Calculated properties

crystal & symmetry & system & theory & result \\
\hline
CeSn$_{3}$S$_{8}$ & Pm$\bar{3}$m & - & r2SCAN & mean atomic volume 23 Å³/atom \\
In6AsSb5 & Amm2 & (010) surface, 8.9 Å film & r2SCAN & DOS near E$_{F}$ (about ±0.2 eV) 0.427 states/eV per atom \\